Simulation summary

We ran PBEsol on BaV2HfO6 in P4/mmm and found that its net magnetization is 0.37 μB per atom.
We ran PBEsol on FePtNi4 in C2/m (+1.8% [001]/[010] shear strain) and found that its net magnetization is 0.94 μB per atom.